Calculated properties

Task: estimate the rev-vdW-DF2 result for the elementary step WCl₆* + * → WCl₅* + Cl* on tetragonal WSi₂(112) with Si termination (remark: the barrier may be too low, as DFT didn't follow the whole path).
Answer: d_TS(W-Cl), breaking bond 3.24 Å, absolute value of the transition-state imaginary frequency, frozen slab 20 cm^-1, total net Bader charge of the adsorbed species in the TS geometry -1.31 e and change in forward activation energy on including zero-point energy -0.01 eV